Computed values

Formula  Space group  Theory  Electron occupation of the 3d subshell per copper atom  Centre of gravity of the occupied Cu 3d states with respect to the top of the valence band [eV]  Electron occupation of the 3d subshell per titanium atom  Centre of gravity of the occupied Ti 3d states with respect to the top of the valence band [eV]  Electron occupation of the 3p subshell per phosphorus atom  Centre of gravity of the occupied P 3p states with respect to the top of the valence band [eV]
Cu2Ti3P6TeO24  R3  r2SCAN  9.8  -0.41  1.9  -6.38  1.0  -7.71